* Zn_Hf near the a-HfO2/a-InGa3Zn2O8 interface, a-HfO2 side, 1.0 Å from interface 1, site with 5 O nearest neighbors: HSE06 (remark: one site in one model; involves a charge at which the stack's own anions bond to each other; not converged with the cell's size; this method missed its lab check) ε(0/-2) − E_VBM, a-InGa3Zn2O8 2.01 eV, E_C − E_t (0/-2, a-InGa3Zn2O8) 0.85 eV, ε(0/-2) − E_VBM, a-HfO2 1.46 eV, E_C − E_t (0/-2, a-HfO2) 4.09 eV